Q: What does TASK give for near-interface V_Ga, fully strained (pseudomorphic) Al0.25Ga0.75N on GaN(0001) (4.2 Å into the Al0.25Ga0.75N from interface 1, the Ga face, (0001), of GaN against Al0.25Ga0.75N) (remark: one site in one model; the same calculation in HSE06 missed its lab check)?
A: The ε(0/-1) − E_VBM, GaN is 0.88 eV, the ε(-1/-2) − E_VBM, GaN is 1.27 eV and the ε(-2/-3) − E_VBM, GaN is 1.68 eV.

Q: What does r2SCAN meta-GGA give for an In atom (neighbours O at 2.06, 2.08, 2.10, 2.18 and 2.18 Å; nearest metal Ga at 3.01 Å; 3.03 Å from the defect) at interstitial H (charge +1; as a hydroxyl; nearest metals In at 2.5 Å, In at 2.6 Å, In at 2.8 Å, Ga at 2.9 Å and In at 3.0 Å) in non-crystalline In-Ga oxide of metal composition In:Ga = 2:1 (remark: not checked against measurements; a learned potential made the glass; includes a lasting rearrangement of the glass; without the cell's charged background, about 0.2 eV higher per unit of positive charge; with the core hole its sign may differ)?
A: The initial-state ΔBE(In 1s) vs. the In mean in the defect-free film is -0.30 eV and the In 1s binding energy shift in the initial-state approximation, relative to the same atom without the defect is 0.16 eV.

Task: estimate the optB86b-vdW on r2SCAN geometries result for vacancy-mediated Ga diffusion in WC (P-6m2, hexagonal) (on W's site, paired with a vacancy of W, rich limits set by the pure elements or spontaneous vacancies, ignoring other compounds) (remark: the same calculation in r2SCAN missed its lab check; diffusion in real samples may be far faster).
Answer: activation energy of diffusion with equilibrium vacancies, W-rich 9.19 eV and activation energy of diffusion with equilibrium vacancies, C-rich 8.70 eV

Task: estimate the RPBE at r2SCAN's lattice result for the B_Ga–O_As center in zincblende GaAs (F-43m, cubic) (charge +1, Cs symmetry, local vibrational mode: the highest of 4, mainly a stretch of O-B) (remark: the structure may be metastable in r2SCAN).
Answer: harmonic frequency calculated in the 64-atom host supercell with one k-point 1193 cm⁻¹

Q: What does LAK on r2SCAN geometries give for an O atom (bonded to 2 Ga and 1 Zn; 3.04 Å from the defect) at an O vacancy (charge +2; the missing O was bonded to 2 Ga and 1 Zn; nearest metals Ga at 2.0 Å, Ga at 2.4 Å, Zn at 2.7 Å, Ga at 3.5 Å and Ga at 3.7 Å) in non-crystalline Ga-Zn oxide of metal composition Ga:Zn = 1:1 (remark: such values missed their lab check; a learned potential made the glass; the sign means little, as η is near 1)?
A: The ¹⁷O NMR quadrupolar coupling parameter C_Q is 4.78 MHz.

Task: estimate the ωB97X-D3(BJ) result for the gas-phase reaction HfCp2Cl2 + SiH(OSiH3)3 → HfHCpCl2 + Si(OSiH3)3(cyclo[CHCHCHCHCH]) (second reactant: a molecular model of a hydride; surface modeled: silica).
Answer: reacting Hf-C bond length in reactant 1 2.48 angstrom, Mayer bond order of the reacting Hf-C bond in the first reactant 1.80, q_Hirshfeld(Hf) in the first reactant 0.51 e, Si–H bond length (reacting bond, second reactant) 1.47 angstrom, BO_Mayer(Si–H) of the reacting bond in reactant 2 0.97 and q_Hirshfeld(Si) at the reaction site in reactant 2 0.56 e

Task: estimate the r2SCAN molecular dynamics result for the recoil ejection of O from the surface of clean Ru(0001) surface after addition of 15.9 O/nm² (kick along the outward normal to the O atom, which has 3 O-Ru bonds to the surface and is outermost, 0.76 nm² cell at 0 K) (remark: not checked against measurements).
Answer: estimated outward kinetic energy E_k retained by the oxygen atom after ejection by a recoil of 4.911 eV 0.14 eV and estimated outward kinetic energy E_k retained by the oxygen atom after ejection by a recoil of 6.741 eV 2.04 eV

Task: estimate the RPBE//r2SCAN+rVV10 result for the etch step CH2F2(g) → CH2F (on 1 Al and 1 O) + F (on 1 Al) (CH2F2 breaking its C-F bond) on amorphous Al2O3 (bare surface) (1.11 nm² cell) (remark: not checked against measurements; one patch of a glass that a learned potential made).
Answer: adsorption energy E_ads before reaction (negative = exothermic) -0.23 eV and E(product) − E(separated reactants) -1.97 eV

Task: estimate the r2SCAN on r2SCAN+rVV10 geometries result for a C atom (bonded to H and 2 C, and to W of the surface; one of 4 alike) of intact adsorbed MgCp2 on bare W(110) (coverage 0.88 per nm²) (remark: partly dissociated, with a bond stretched by over 18%).
Answer: initial-state Bader charge of C (no core hole) -0.29 e, Bader charge on core-ionised C, counting the hole's positive charge -1.22 e, Bader electrons gained by the adsorbate upon core-hole creation (overestimates the charge transfer) 0.79 and spread of the C 1s initial-state shifts across like atoms (highest minus lowest) 0.32 eV

Task: estimate the r2SCAN+rVV10//rev-vdW-DF2 result for the decomposition of chemisorbed or physisorbed SiF3N(CH3)2 to surface-bound SiF2N(CH3)2 and F on Co/Si-terminated CoSi2(110) (remark: the same calculation in rev-vdW-DF2 missed its lab check; the saddle is mainly another motion than the bond's breaking).
Answer: activation barrier relative to the adsorbed reactant 0.57 eV and transition-state energy relative to the gas-phase reactant -0.17 eV

Task: estimate the ωB97M-V/SMD//B3LYP-D4 result for the oxidation of the Ge–Si bond in GeH(OH)2-SiH3 (a cluster model of SiGe) by aqueous H2O2 in the presence of NH3 (3 further explicit waters, etchant at 1 mol/L, its parts already together, multistep oxidation) (remark: this method missed its lab check; the change with temperature is unreliable; ωB97M-V's barriers for Ge and SiGe are far above those from measured etch rates).
Answer: Gibbs free energy of activation ΔG‡ at 80 °C for the greatest climb from the reactants or any previously reached minimum 64.2 kJ mol⁻¹ and log10(k_Eyring/s⁻¹) per bond at 80 °C with 1 mol/L pre-associated etchant 3.4

Task: estimate the HSE06 hybrid DFT result for a Ga dangling bond (backed by three N) with added NH2 near the interface of Al2SiO5 on GaN(0001) (0.8 Å into the GaN from interface 1, the Ga face, (0001), of GaN against Al2SiO5) (remark: one site in one model; a lower structure may be missing; the passivant also bonds to other atoms; its depth differs with its charge; this method missed its lab check).
Answer: ε(+2/0) − E_VBM, GaN 0.76 eV

Task: estimate the DD-PBE0 on HSE06 geometries result for F on O's site next to Sc on Hf's site in monoclinic HfO2 (P21/c) (charge +1, spin 1/2, on the O site with 3 Hf at a mean 2.08 Å, about C1 symmetry).
Answer: spin population summed over all F atoms 0.01 electrons, spin population summed over all Hf atoms -0.03 electrons, spin population summed over all O atoms 1.03 electrons and spin population summed over all Sc atoms -0.01 electrons

Task: estimate the LAK on r2SCAN geometries result for an H atom (of a hydroxyl; nearest O at 0.976 and 3.00 Å; its O has Zn at 1.98 Å (which has 4 O), Zn at 2.10 Å (3 O), In at 2.44 Å (5 O); H at 1.71 Å) at two interstitial H from a split H2 (charge 0; as one H on metal and a hydroxyl; the metals nearest to either H are In at 1.7 Å, Zn at 2.4 Å, Zn at 2.4 Å, In at 2.8 Å and Zn at 3.4 Å) in low-density a-InGaZnO4 (ρ = 4.75 g/cm³) (remark: such values missed their lab check, which had only other elements; a learned potential made the glass; the structure isn't a minimum in HSE06).
Answer: ²H C_Q 0.268 MHz and asymmetry η_Q of the quadrupole coupling tensor 0.04

Q: What does ωB97M-V//ωB97X-D3(BJ) give for the gas-phase dissociative ionization e⁻ + AsMe2(NEt2) → AsMe(NEt2) + CH3⁺ + 2 e⁻ (remark: not checked against measurements)?
A: The 0 K thermochemical threshold energy is 12.32 eV.

Task: estimate the HSE06 on r2SCAN+rVV10 geometries result for antipolar orthorhombic (Pbca) Hf0.5Zr0.5O2 with Al on 3.12% of the cation sites and H on 1.56% of the anion sites (stress-free, one quasi-random Zr16Hf15AlO63H cell) (remark: not checked against measurements).
Answer: ΔE_HOMO relative to the polar Pca2_1 phase, aligned at the anions -0.07 eV and CBM relative to the polar Pca21 phase's CBM, anion-aligned -0.20 eV